$\mathrm{Na_{Mg}}$ in MgO [Fm$\bar{3}$m, no. 225] was studied in r2SCAN, where its no. of unpaired electrons for defect charge 0 equals 1 and its no. of unpaired electrons for defect charge -1 equals 0.0.